| compound | symmetry | functional | remark | result |
|---|---|---|---|---|
| PuRhIn | P6̄2m | mBEEF | not the ground state | net spin moment 1.80 μB per atom |
| NiAgCo₃ | Cm | MACE-MPA-0 (machine-learned potential) | - | lowest optical phonon frequency at Γ (imaginary shown as negative) 104.6 cm-1 |
| Mg₃Pt₃Al₂ | Immm | r2SCAN | - | mean atomic volume 15.6 Å³/atom |
| CeCuHf₂N₄ | Cmcm | PBEsol | - | longest Hf–neighbour distance in the first coordination sphere 2.336 Å |